1. La3PdGa5O14 (space group P321), holes: HSE06 + spin-orbit coupling (remark: The holes are so heavy that they may hop rather than move in bands, which the calculation assumes) absolute Seebeck coefficient S(T = 600 K) at doping level N = 1e+18 cm⁻³ 798 μV/K, absolute Seebeck coefficient S(T = 600 K) at doping level N = 1e+19 cm⁻³ 600 μV/K, absolute Seebeck coefficient S(T = 600 K) at doping level N = 1e+20 cm⁻³ 401 μV/K, absolute Seebeck coefficient S(T = 600 K) at doping level N = 1e+21 cm⁻³ 205 μV/K
2. Ba2Sc2O5 (space group Pbam), holes: HSE06 + spin-orbit coupling absolute Seebeck coefficient S(T = 600 K) at doping level N = 1e+18 cm⁻³ 781 μV/K, absolute Seebeck coefficient S(T = 600 K) at doping level N = 1e+19 cm⁻³ 583 μV/K, absolute Seebeck coefficient S(T = 600 K) at doping level N = 1e+20 cm⁻³ 384 μV/K, absolute Seebeck coefficient S(T = 600 K) at doping level N = 1e+21 cm⁻³ 185 μV/K
3. La2HfN2Se2 (space group I4/mmm), electrons: r2SCAN + spin-orbit coupling (remark: The undoped crystal's own electrons and holes change the coefficient by 10 μV/K or more up to 10¹⁸ per cm³ at 900 K, and the second set's often at heavier doping and lower temperature too. Those values hang on the gap, and on giving electrons and holes the same relaxation time. r2SCAN usually makes a gap too narrow. HSE06 gives these bands a gap of 1.59 eV) absolute Seebeck coefficient S(T = 600 K) at doping level N = 1e+18 cm⁻³ -546 μV/K, absolute Seebeck coefficient S(T = 600 K) at doping level N = 1e+19 cm⁻³ -349 μV/K, absolute Seebeck coefficient S(T = 600 K) at doping level N = 1e+20 cm⁻³ -161 μV/K, absolute Seebeck coefficient S(T = 600 K) at doping level N = 1e+21 cm⁻³ -73 μV/K
4. BaSrMgSi2O7 (space group P2_1), holes: HSE06 + spin-orbit coupling (remark: The holes are so heavy that they may hop rather than move in bands, which the calculation assumes) absolute Seebeck coefficient S(T = 600 K) at doping level N = 1e+18 cm⁻³ 818 μV/K, absolute Seebeck coefficient S(T = 600 K) at doping level N = 1e+19 cm⁻³ 619 μV/K, absolute Seebeck coefficient S(T = 600 K) at doping level N = 1e+20 cm⁻³ 421 μV/K, absolute Seebeck coefficient S(T = 600 K) at doping level N = 1e+21 cm⁻³ 222 μV/K
5. MgZnS2 (space group Cm), holes: HSE06 + spin-orbit coupling absolute Seebeck coefficient S(T = 600 K) at doping level N = 1e+18 cm⁻³ 721 μV/K, absolute Seebeck coefficient S(T = 600 K) at doping level N = 1e+19 cm⁻³ 523 μV/K, absolute Seebeck coefficient S(T = 600 K) at doping level N = 1e+20 cm⁻³ 328 μV/K, absolute Seebeck coefficient S(T = 600 K) at doping level N = 1e+21 cm⁻³ 150 μV/K
6. CaGaO(BO3) (space group Ccc2), electrons: r2SCAN + spin-orbit coupling absolute Seebeck coefficient S(T = 600 K) at doping level N = 1e+18 cm⁻³ -499 μV/K, absolute Seebeck coefficient S(T = 600 K) at doping level N = 1e+19 cm⁻³ -303 μV/K, absolute Seebeck coefficient S(T = 600 K) at doping level N = 1e+20 cm⁻³ -128 μV/K
7. ordered ZnTe0.8S0.2 (space group Imm2), holes: r2SCAN + spin-orbit coupling absolute Seebeck coefficient S(T = 600 K) at doping level N = 1e+18 cm⁻³ 524 μV/K, absolute Seebeck coefficient S(T = 600 K) at doping level N = 1e+19 cm⁻³ 328 μV/K, absolute Seebeck coefficient S(T = 600 K) at doping level N = 1e+20 cm⁻³ 144 μV/K, absolute Seebeck coefficient S(T = 600 K) at doping level N = 1e+21 cm⁻³ 53 μV/K
8. tetragonal BaO2 (space group I4/mmm), holes: r2SCAN + spin-orbit coupling absolute Seebeck coefficient S(T = 600 K) at doping level N = 1e+18 cm⁻³ 848 μV/K, absolute Seebeck coefficient S(T = 600 K) at doping level N = 1e+19 cm⁻³ 650 μV/K, absolute Seebeck coefficient S(T = 600 K) at doping level N = 1e+20 cm⁻³ 452 μV/K, absolute Seebeck coefficient S(T = 600 K) at doping level N = 1e+21 cm⁻³ 263 μV/K
9. Cd2B2O5 (space group P-1), holes: r2SCAN + spin-orbit coupling (remark: The holes are so heavy that they may hop rather than move in bands, which the calculation assumes) absolute Seebeck coefficient S(T = 600 K) at doping level N = 1e+18 cm⁻³ 817 μV/K, absolute Seebeck coefficient S(T = 600 K) at doping level N = 1e+19 cm⁻³ 618 μV/K, absolute Seebeck coefficient S(T = 600 K) at doping level N = 1e+20 cm⁻³ 420 μV/K, absolute Seebeck coefficient S(T = 600 K) at doping level N = 1e+21 cm⁻³ 223 μV/K
10. Pb3SnTe4 (space group Pm-3m), holes: HSE06 + spin-orbit coupling absolute Seebeck coefficient S(T = 600 K) at doping level N = 1e+18 cm⁻³ -30 μV/K, absolute Seebeck coefficient S(T = 600 K) at doping level N = 1e+19 cm⁻³ 13 μV/K, absolute Seebeck coefficient S(T = 600 K) at doping level N = 1e+20 cm⁻³ 129 μV/K, absolute Seebeck coefficient S(T = 600 K) at doping level N = 1e+21 cm⁻³ 76 μV/K
11. CaSn2O5 (space group Cmcm), holes: HSE06 + spin-orbit coupling absolute Seebeck coefficient S(T = 600 K) at doping level N = 1e+18 cm⁻³ 786 μV/K, absolute Seebeck coefficient S(T = 600 K) at doping level N = 1e+19 cm⁻³ 587 μV/K, absolute Seebeck coefficient S(T = 600 K) at doping level N = 1e+20 cm⁻³ 389 μV/K, absolute Seebeck coefficient S(T = 600 K) at doping level N = 1e+21 cm⁻³ 192 μV/K
12. Mg2Ti3O8 (space group P6_3mc), electrons: r2SCAN + spin-orbit coupling absolute Seebeck coefficient S(T = 600 K) at doping level N = 1e+18 cm⁻³ -809 μV/K, absolute Seebeck coefficient S(T = 600 K) at doping level N = 1e+19 cm⁻³ -611 μV/K, absolute Seebeck coefficient S(T = 600 K) at doping level N = 1e+20 cm⁻³ -412 μV/K, absolute Seebeck coefficient S(T = 600 K) at doping level N = 1e+21 cm⁻³ -215 μV/K
13. Zr3Pd4As4 (space group Pm), electrons: r2SCAN + spin-orbit coupling (remark: The undoped crystal's own electrons and holes change the coefficient by 10 μV/K or more up to 10²¹ per cm³ at 300 K, up to 10²¹ at 600 K and up to 10²¹ at 900 K, and the second set's often at heavier doping and lower temperature too. Those values, of which some even have their sign reversed, hang on the overlap, and on giving electrons and holes the same relaxation time. r2SCAN can close a real gap. HSE06 gives these bands no gap) absolute Seebeck coefficient S(T = 600 K) at doping level N = 1e+18 cm⁻³ 2 μV/K, absolute Seebeck coefficient S(T = 600 K) at doping level N = 1e+19 cm⁻³ 1 μV/K, absolute Seebeck coefficient S(T = 600 K) at doping level N = 1e+20 cm⁻³ -3 μV/K, absolute Seebeck coefficient S(T = 600 K) at doping level N = 1e+21 cm⁻³ -29 μV/K
14. NaCl-type PrN, holes: r2SCAN + spin-orbit coupling (remark: The undoped crystal's own electrons and holes change the coefficient by 10 μV/K or more up to 10¹⁹ per cm³ at 300 K, up to 10²⁰ at 600 K and up to 10²⁰ at 900 K, and the second set's often at heavier doping and lower temperature too. Those values, of which some even have their sign reversed, hang on the gap, and on giving electrons and holes the same relaxation time. r2SCAN usually makes a gap too narrow. In the DFT code and without spin-orbit coupling, HSE06 gives these bands a gap of 0.54 eV) absolute Seebeck coefficient S(T = 600 K) at doping level N = 1e+18 cm⁻³ -39 μV/K, absolute Seebeck coefficient S(T = 600 K) at doping level N = 1e+19 cm⁻³ -1 μV/K, absolute Seebeck coefficient S(T = 600 K) at doping level N = 1e+20 cm⁻³ 203 μV/K, absolute Seebeck coefficient S(T = 600 K) at doping level N = 1e+21 cm⁻³ 131 μV/K
15. cubic K2Sn2O3, electrons: r2SCAN + spin-orbit coupling absolute Seebeck coefficient S(T = 600 K) at doping level N = 1e+18 cm⁻³ -617 μV/K, absolute Seebeck coefficient S(T = 600 K) at doping level N = 1e+19 cm⁻³ -420 μV/K, absolute Seebeck coefficient S(T = 600 K) at doping level N = 1e+20 cm⁻³ -235 μV/K, absolute Seebeck coefficient S(T = 600 K) at doping level N = 1e+21 cm⁻³ -112 μV/K
16. LiGa(NH2)4 (space group P2_1), holes: HSE06 + spin-orbit coupling absolute Seebeck coefficient S(T = 600 K) at doping level N = 1e+18 cm⁻³ 711 μV/K, absolute Seebeck coefficient S(T = 600 K) at doping level N = 1e+19 cm⁻³ 513 μV/K, absolute Seebeck coefficient S(T = 600 K) at doping level N = 1e+20 cm⁻³ 316 μV/K, absolute Seebeck coefficient S(T = 600 K) at doping level N = 1e+21 cm⁻³ 132 μV/K
17. K2Cd(SeO3)2 (space group R-3m), electrons: HSE06 + spin-orbit coupling absolute Seebeck coefficient S(T = 600 K) at doping level N = 1e+18 cm⁻³ -611 μV/K, absolute Seebeck coefficient S(T = 600 K) at doping level N = 1e+19 cm⁻³ -415 μV/K, absolute Seebeck coefficient S(T = 600 K) at doping level N = 1e+20 cm⁻³ -242 μV/K, absolute Seebeck coefficient S(T = 600 K) at doping level N = 1e+21 cm⁻³ -139 μV/K
18. ZnHfN2 (space group I-42d), holes: HSE06 + spin-orbit coupling absolute Seebeck coefficient S(T = 600 K) at doping level N = 1e+18 cm⁻³ 799 μV/K, absolute Seebeck coefficient S(T = 600 K) at doping level N = 1e+19 cm⁻³ 601 μV/K, absolute Seebeck coefficient S(T = 600 K) at doping level N = 1e+20 cm⁻³ 403 μV/K, absolute Seebeck coefficient S(T = 600 K) at doping level N = 1e+21 cm⁻³ 209 μV/K
19. BaAgAuSe2 (space group Cmme), electrons: HSE06 + spin-orbit coupling absolute Seebeck coefficient S(T = 600 K) at doping level N = 1e+18 cm⁻³ -594 μV/K, absolute Seebeck coefficient S(T = 600 K) at doping level N = 1e+19 cm⁻³ -398 μV/K, absolute Seebeck coefficient S(T = 600 K) at doping level N = 1e+20 cm⁻³ -213 μV/K, absolute Seebeck coefficient S(T = 600 K) at doping level N = 1e+21 cm⁻³ -84 μV/K
20. Rb2ZnH4 (space group Pnma), electrons: r2SCAN + spin-orbit coupling absolute Seebeck coefficient S(T = 600 K) at doping level N = 1e+18 cm⁻³ -656 μV/K, absolute Seebeck coefficient S(T = 600 K) at doping level N = 1e+19 cm⁻³ -458 μV/K, absolute Seebeck coefficient S(T = 600 K) at doping level N = 1e+20 cm⁻³ -264 μV/K, absolute Seebeck coefficient S(T = 600 K) at doping level N = 1e+21 cm⁻³ -89 μV/K
21. PdP2 (space group C2/c), holes: r2SCAN + spin-orbit coupling (remark: The undoped crystal's own electrons and holes change the coefficient by 10 μV/K or more up to 10¹⁸ per cm³ at 600 K and up to 10¹⁹ at 900 K, and the second set's often at heavier doping and lower temperature too. Those values, of which some even have their sign reversed, hang on the gap, and on giving electrons and holes the same relaxation time. r2SCAN usually makes a gap too narrow. HSE06 gives these bands a gap of 0.99 eV) absolute Seebeck coefficient S(T = 600 K) at doping level N = 1e+18 cm⁻³ 249 μV/K, absolute Seebeck coefficient S(T = 600 K) at doping level N = 1e+19 cm⁻³ 494 μV/K, absolute Seebeck coefficient S(T = 600 K) at doping level N = 1e+20 cm⁻³ 307 μV/K, absolute Seebeck coefficient S(T = 600 K) at doping level N = 1e+21 cm⁻³ 123 μV/K
22. Li14P2O3N6 (space group P-3), electrons: HSE06 + spin-orbit coupling absolute Seebeck coefficient S(T = 600 K) at doping level N = 1e+18 cm⁻³ -639 μV/K, absolute Seebeck coefficient S(T = 600 K) at doping level N = 1e+19 cm⁻³ -443 μV/K, absolute Seebeck coefficient S(T = 600 K) at doping level N = 1e+20 cm⁻³ -260 μV/K, absolute Seebeck coefficient S(T = 600 K) at doping level N = 1e+21 cm⁻³ -110 μV/K
23. BaCa6O(PO4)4 (space group R-3m), holes: HSE06 + spin-orbit coupling (remark: The holes are so heavy that they may hop rather than move in bands, which the calculation assumes) absolute Seebeck coefficient S(T = 600 K) at doping level N = 1e+18 cm⁻³ 819 μV/K, absolute Seebeck coefficient S(T = 600 K) at doping level N = 1e+19 cm⁻³ 621 μV/K, absolute Seebeck coefficient S(T = 600 K) at doping level N = 1e+20 cm⁻³ 422 μV/K, absolute Seebeck coefficient S(T = 600 K) at doping level N = 1e+21 cm⁻³ 217 μV/K
24. In4P6N12S (space group Cm), electrons: r2SCAN + spin-orbit coupling (remark: The undoped crystal's own electrons and holes change the coefficient by 10 μV/K or more up to 10¹⁹ per cm³ at 900 K, and the second set's often at heavier doping and lower temperature too. Those values hang on the gap, and on giving electrons and holes the same relaxation time. r2SCAN usually makes a gap too narrow. HSE06 gives these bands a gap of 1.52 eV) absolute Seebeck coefficient S(T = 600 K) at doping level N = 1e+18 cm⁻³ -664 μV/K, absolute Seebeck coefficient S(T = 600 K) at doping level N = 1e+19 cm⁻³ -466 μV/K, absolute Seebeck coefficient S(T = 600 K) at doping level N = 1e+20 cm⁻³ -276 μV/K, absolute Seebeck coefficient S(T = 600 K) at doping level N = 1e+21 cm⁻³ -117 μV/K